{"formula": "tetragonal Sn8NiCa2", "sg": "#123", "xc": "r²SCAN", "shear modulus [GPa]": 20.0, "Young's modulus [GPa]": 53.5, "Poisson ratio": 0.34, "density [g/cm³]": 6.61, "hydrostatic bulk modulus [GPa]": 55.8, "universal anisotropy index": 0.37}
{"formula": "monoclinic SnPdTe3", "sg": "#12", "xc": "r2SCAN+rVV10", "hole mass (at 9° from [101]) [m_e]": 0.48, "hole mass (at 19° from [10−1]) [m_e]": 1.2, "hole mass (along b) [m_e]": 1.4}
{"formula": "Cu(O2)F3", "sg": "P2/m", "xc": "r2SCAN+rVV10", "nearest neighbours (O–O) [Å]": 1.19, "nearest neighbours (Cu–F) [Å]": 1.88}
{"formula": "SrMg3Pd", "sg": "Pm-3m", "xc": "r²SCAN", "nearest neighbours (Mg–Pd) [Å]": 2.55, "nearest neighbours (Sr–Mg) [Å]": 3.61}
{"formula": "LaScSn", "sg": "P4/nmm", "xc": "r²SCAN", "net magnetic moment [μB/atom]": 0.63}
{"formula": "orthorhombic Al9Ir3Sc2", "sg": "#63", "xc": "r²SCAN", "interband ε2 (3 eV)": 18, "interband ε2 (5 eV)": 11}
{"formula": "monoclinic Ti3MgSe6", "sg": "#11", "xc": "r2SCAN+rVV10", "computed band gap [eV]": 0.00}
{"formula": "orthorhombic Rh6Zr5Mg", "sg": "#71", "xc": "r²SCAN", "volume [Å³/atom]": 17.3}
{"formula": "Cs2SnTe3O12", "sg": "R-3m", "xc": "r²SCAN", "electrons per atom (filled shells, Cs 5p)": 6.0, "band centre from the valence band top (filled shells, Cs 5p) [eV]": -5.51, "electrons per atom (filled shells, Sn 5s)": 0.6, "band centre from the valence band top (filled shells, Sn 5s) [eV]": -6.75, "electrons per atom (filled shells, Sn 5p)": 0.9, "band centre from the valence band top (filled shells, Sn 5p) [eV]": -4.27}
{"formula": "monoclinic VCrTe4", "sg": "#12", "xc": "r2SCAN+rVV10", "nearest neighbours (Cr–Te) [Å]": 2.70, "nearest neighbours (V–Te) [Å]": 2.70}
{"formula": "PdPt2Ag4", "sg": "R-3m", "xc": "r²SCAN", "interband ε2 (3 eV)": 8.9, "interband ε2 (5 eV)": 4.8}
{"formula": "cubic RhInSr2O6", "sg": "#225", "xc": "r²SCAN", "wavelength (dip in reflectance) [nm]": 580, "reflectance (dip in reflectance) [%]": 13}
{"formula": "monoclinic CaAg2Na2Cl6", "sg": "#12", "xc": "r2SCAN+rVV10", "distance to the next valence band [eV]": 0.00}
{"formula": "tetragonal SnTaSc", "sg": "#129", "xc": "r²SCAN", "formation energy [eV/atom]": -0.42}
{"formula": "rhombohedral BiCa2S", "sg": "#166", "xc": "r2SCAN+rVV10", "interband ε2 (0.5 eV)": 0.06, "interband ε2 (0.75 eV)": 0.91, "interband ε2 (1 eV)": 5.8, "interband ε2 (1.25 eV)": 6.7, "interband ε2 (1.5 eV)": 7.0, "interband ε2 (2 eV)": 2.3}
{"formula": "Cs4KMg3Br12", "sg": "Im-3m", "xc": "r2SCAN+rVV10", "formation energy [eV/atom]": -1.77}
{"formula": "orthorhombic MnNi2Ge", "sg": "#63", "xc": "r²SCAN", "colour CIELAB (L*)": 76, "colour CIELAB (a*)": 0.00, "colour CIELAB (b*)": 3, "colour CIELAB (C*)": 3}
{"formula": "Rb3SrCa2Cl9", "sg": "P-3m1", "xc": "r2SCAN+rVV10", "formation energy [eV/atom]": -2.61}
{"formula": "tetragonal In5Cu", "sg": "#140", "xc": "r²SCAN", "nearest neighbours (Cu–In) [Å]": 2.85}
{"formula": "monoclinic BaPuAs2O8", "sg": "#12", "xc": "r²SCAN", "electron density of states mass [m_e]": 16, "effective density of conduction states at 300 K [per cm³]": 1.6e+21, "distance to the next conduction band of its spin [eV]": 0.43, "distance to the conduction bottom of the other spin [eV]": 0.93, "hole mass [m_e]": 7.0, "hole density of states mass [m_e]": 4.0}
{"formula": "cubic Zn6Ni7Ge2", "sg": "#227", "xc": "r²SCAN", "formation energy [eV/atom]": -0.23}
{"formula": "hexagonal Zr2AsP", "sg": "#194", "xc": "r²SCAN", "states at the Fermi level per eV per atom of its element (Zr 4d)": 0.47, "states at the Fermi level per eV per atom of its element (As 4s)": 0.005, "states at the Fermi level per eV per atom of its element (As 4p)": 0.044, "states at the Fermi level per eV per atom of its element (P 3p)": 0.030}
{"formula": "hexagonal MoI3", "sg": "#193", "xc": "r2SCAN+U+rVV10", "volume [Å³/atom]": 37.5}
{"formula": "rhombohedral Bi3Au8Ca", "sg": "#160", "xc": "r²SCAN", "electrons per atom (filled shells, Au 5d)": 9.7, "band centre from the Fermi level (filled shells, Au 5d) [eV]": -4.39, "electrons per atom (filled shells, Bi 6s)": 2.0, "band centre from the Fermi level (filled shells, Bi 6s) [eV]": -10.88, "electrons per atom (filled shells, Bi 6p)": 3.3, "band centre from the Fermi level (filled shells, Bi 6p) [eV]": -3.15}
{"formula": "Na2NpSnS4", "sg": "P2/m", "xc": "r²SCAN", "mean Bader charge (Na) [e]": 0.87, "mean Bader charge (Np) [e]": 2.01, "mean Bader charge (Sn) [e]": 1.11, "mean Bader charge (S) [e]": -1.21}
{"formula": "trigonal In2Nb3TaC2", "sg": "#156", "xc": "r²SCAN", "remark": "metallic, and in good metals electrons carry most of the heat", "bulk over shear modulus": 1.63, "longitudinal sound speed [km/s]": 5.78, "transverse sound speed [km/s]": 3.36, "mean sound speed [km/s]": 3.72, "Debye temperature [K]": 442, "minimum lattice thermal conductivity [W/(m K)]": 1.1}
{"formula": "rhombohedral SnCdSbAs", "sg": "#160", "xc": "r2SCAN+rVV10", "states at Fermi level with spin-orbit coupling [per eV per atom]": 0.016}
{"formula": "PdZn2In", "sg": "Cmcm", "xc": "r²SCAN", "permittivity at 633 nm (ε1)": -9.6, "permittivity at 633 nm (ε2)": 17}
{"formula": "tetragonal Pd3MgCa2Sb4", "sg": "#115", "xc": "r²SCAN", "states at the Fermi level per eV per atom of its element (Ca 3d)": 0.19, "states at the Fermi level per eV per atom of its element (Pd 4d)": 0.35, "states at the Fermi level per eV per atom of its element (Sb 5s)": 0.058, "states at the Fermi level per eV per atom of its element (Sb 5p)": 0.47}
{"formula": "rhombohedral C8H2Ni2O6", "sg": "#160", "xc": "r2SCAN+rVV10", "electron mass (along c) [m_e]": 19}
{"formula": "trigonal PtIr2Rh2", "sg": "#164", "xc": "r²SCAN", "unscreened plasma energy of free electrons [eV]": 7.57, "least unscreened plasma energy over polarisations [eV]": 6.60, "plasmonic quality −ε1/ε2 at 633 nm": 0.73, "sunlight absorbed by an opaque piece [%]": 20, "daylight through a 10 nm film [%]": 11, "width of hyperbolic range [eV]": 0.00}
{"formula": "monoclinic Rh4Si3P", "sg": "#6", "xc": "r²SCAN", "absorption of a small sphere in water (400 to 700 nm) [μm²/μm³]": 7.8, "absorption of a small sphere in water (700 to 1350 nm) [μm²/μm³]": 4.6}